Computed values

Compound; System; Theory; Calculated largest spacing between adjacent energy levels near the Fermi level [eV]; Calculated highest occupied to lowest unoccupied eigenvalue gap [eV]; experiment
chalcopyrite InLiSe2; neutral In vacancy defect, 32-atom simulation cell; PBE+D3; 1.683; 0.000; undoped InLiSe2 (orthorhombic, Pna21): band gap = 2.86 eV (direct)